Calculated properties

[r2SCAN] WFeB (Pnma), dilute S impurity (remark: it replaces B; with a chemical potential of -0.95 eV for the replaced atom): solution energy E_sol (elemental solute reference) = 1.01 eV
[r2SCAN] (0 0 1)-oriented Ca2B2O5 surface (P2_12_12_1), O termination above Ca: surface energy = 1.14 J/m²
[r2SCAN] (0 0 1)-oriented Mn2Au5 surface (C2/m), Au termination above Au, Mn, Au, Au and Mn and, on the other side, Au termination above Mn: average surface energy = 1.34 J/m², tensile surface stress averaged over both faces and all in-plane directions = 1.7 N/m
[HSE06] fergusonite YNbO4, vacant oxygen site (Va_{O}), frac. coords [0.25, 0.47, 0.2], Wyckoff symbol 8f: trap level E_t − E_v (1+/2+) = 3.29 eV, trap depth E_c − E_t (1+/2+) = 1.95 eV, trap level E_t − E_v (0/1+) = 3.89 eV, trap depth E_c − E_t (0/1+) = 1.35 eV, trap level E_t − E_v (1-/0) = 4.74 eV, trap depth E_c − E_t (1-/0) = 0.50 eV
[r2SCAN] rock-salt CrN, neutral vacant nitrogen site (Va_{N}), N-rich: unrelaxed defect formation energy = 2.36 eV
[r2SCAN+U] (1 1 1)-oriented Mg2NiO3 surface (C2/m), MgNiO2 termination above Mg2O2: Ni magnetic moment (topmost sites, within atomic spheres) = 1.61 μ_B
[r2SCAN+rVV10] PtCrSe4 (C2/m): calculated single-layer band gap = 0.00 eV
[r2SCAN] Mg3Ta6O11 (P-3m1): E_form = -2.68 eV/atom
[r2SCAN with HSE06 band edges] Cd2SnGeP4 (I-4), vacant germanium site (Va_{Ge}): 0–0 transition energy for electron capture starting from charge state +2 = 0.94 eV, structural relaxation energy after a defect of charge +2 captures an electron = 0.52 eV, average phonon energy for electron capture in charge state +2 = 18 meV, HR factor S, lower limit (e⁻ capture, charge state +2) = 29.7, classical barrier for nonradiative electron capture in the +2 charge state = 0.08 eV, peak emission energy E_em for electron capture at charge +2 (if radiative) = 0.42 eV
[DD-RSH-CAM] alpha-PbO2-type MgF2, magnesium self-interstitial (Mg_{i}) (remark: further charges may be stable): trap level E_t − E_v (1+/2+) = 11.67 eV, trap depth E_c − E_t (1+/2+) = 2.69 eV
[r2SCAN with HSE06 band edges] GaPSeS3 (P1), hydrogen at an interstitial site (H_{i}) (remark: further charges may be stable): ZPL energy for hole capture by the -1 charge state = 1.74 eV, structural relaxation energy after a defect of charge -1 captures a hole = 0.83 eV, PL peak position for radiative hole capture by the -1 charge state = 0.91 eV, PL band width W(300 K) for hole capture by the -1 state = 0.53 eV
[PBE0] monoclinic ZrO2 (P2_1/c), complex of a lanthanum atom occupying a zirconium lattice site and a fluorine atom occupying an oxygen lattice site (La_{Zr}–F_{O}) (remark: the host may rearrange around F_O–La_Zr(+2); the host may rearrange around La_Zr(+1)): binding energy (F_{O} (q = +1) + La_{Zr} (q = +1) → (F_{O}–La_{Zr}) (q = +2), > 0 is attractive) = 0.20 eV
[r2SCAN+rVV10] Sn2OF2 (C2/m): calculated single-layer band gap = 2.90 eV, calculated minimum direct band gap of the monolayer = 2.91 eV, calculated SOC-included band gap E_g of the monolayer = 2.88 eV
[r2SCAN] C (Fd-3m), complex of substitutional magnesium and substitutional magnesium (Mg_{C}–Mg_{C}): binding energy (Mg_{C} (q = -1) + Mg_{C} (q = -1) → (Mg_{C}–Mg_{C}) (q = -2), > 0 is attractive) = 4.16 eV
[HSE06] (1 1 0)-oriented gamma-Ge3N4 surface, half a layer of N termination above half a layer of Ge, half a layer of N and Ge2N2, from the bulk band edges: EA = 4.45 eV
[r2SCAN with HSE06 band edges] X2 phase Y2SiO5: p-type doping limit above the VBM = 1.08 eV, n-type pinning energy below the conduction band minimum = 0.56 eV
[r2SCAN] α-Zr, dilute Si impurity (remark: it replaces Zr): solution energy E_sol (elemental solute reference) = -0.99 eV, enthalpy of dissolution per solute atom at saturation = 1.49 eV, solute relaxation volume = -14.5 Å³ per solute atom, strongest solute–vacancy binding energy among neighboring sites = 0.19 eV
[r2SCAN] Ta3Cr3C (Fd-3m), (111) surface, ending in 3 Cr over 3 Ta and, on the other side, ending in 3 Ta over CrC3: average surface energy = 3.06 J/m², tensile surface stress averaged over both faces and all in-plane directions = 3.0 N/m
[r2SCAN] (0 0 1)-oriented Ba5Nb2O10 surface (Cmc2_1), half a layer of O termination above Ba and O and, on the other side, half a layer of O termination above Ba and 2 O: average surface energy = 0.54 J/m², tensile surface stress averaged over both faces and all in-plane directions = 0.2 N/m
[r2SCAN] (1 0 2)-oriented InTa3O9 surface (P2_1/m), 2 O termination above O: vertical relaxation of surface oxygen (negative towards the centre of the slab) = -0.45 Å
[r2SCAN with HSE06 band edges] diamond-cubic Ge (Fd-3m), Ba on Ge's site, in the growth that favours it most (remark: further charges may be stable): E_form (E_F at midgap) = 3.90 eV
[r2SCAN on a learned potential's paths] Zn3WN4 (Pmn2_1), Va_{Zn} migration, ion charge: 2, path: the easiest: migration energy = 1.21 eV
[r2SCAN with HSE06 band edges] Mg2InPN4 (Pmn21), N on In's site: number of unpaired electrons in the +2 charge state = 0.00, number of unpaired electrons in the 0 charge state = 0.00, number of unpaired electrons in the -1 charge state = 1
[HSE06] 4H-SiC (P63mc), As on Si's site next to Mg on Si's site (remark: shallow levels aren't counted): highest stable charge state = 1 e, lowest stable charge state = -1 e
[HSE06] Ca2AgBiS4 (Fmm2), antisite silver on the calcium sublattice (Ag_{Ca}) (remark: further charges may be stable): trap level E_t − E_v (1-/0) = 0.00 eV, trap depth E_c − E_t (1-/0) = 1.31 eV
[r2SCAN with HSE06 band edges] Cu2ZnSnSe3S (P1), Sn vacancy, in the growth that favours it most (remark: further charges may be stable): formation energy E_f of the defect with charge +2 for a Fermi level at the top of the valence band = 2.54 eV, formation energy E_f of the defect with charge +1 for a Fermi level at the top of the valence band = 2.74 eV, formation energy E_f of the defect with charge 0 for a Fermi level at the top of the valence band = 3.35 eV, formation energy E_f of the defect with charge -1 for a Fermi level at the top of the valence band = 4.05 eV, formation energy E_f of the defect with charge -2 for a Fermi level at the top of the valence band = 4.51 eV, formation energy E_f of the defect with charge -3 for a Fermi level at the top of the valence band = 5.80 eV
[DD-RSH-CAM] Na3OCl (Pm-3m), Se on Cl's site (remark: further charges may be stable): trap level E_t − E_v (1-/0) = 2.62 eV, trap depth E_c − E_t (1-/0) = 3.36 eV
[r2SCAN+U] V3O5F (Pmn2_1): ΔE_hull = 0.0 meV atom⁻¹, theoretical density = 4.53 g/cm^3
[r2SCAN] Cu3Sb0.75Fe0.25S4 (I-42m), random solid solution: site-averaged size of the atomic-sphere spin moment on iron = 3.34 μ_B
[PBE0] beta-Si3N4, complex of an oxygen atom occupying a nitrogen lattice site and a magnesium atom occupying a silicon lattice site (O_{N}–Mg_{Si}): trap level E_t − E_v (0/1+) = 0.40 eV, trap level E_t − E_v (1-/0) = 0.93 eV
[r2SCAN+rVV10 with HSE06 band edges] Cu6NbVTe8 (P-42m), antisite copper on the niobium sublattice (Cu_{Nb}) (remark: further charges may be stable): trap level E_t − E_v (2-/1-) = 1.01 eV, trap depth E_c − E_t (2-/1-) = 0.34 eV
[r2SCAN] (20-21)-oriented Yb4Mg3H14 surface (P-62m), 3 H (out of 5 H) termination above H and, on the other side, 2 H (out of 5 H) termination above H: tensile surface stress averaged over both faces and all in-plane directions = 1.2 N/m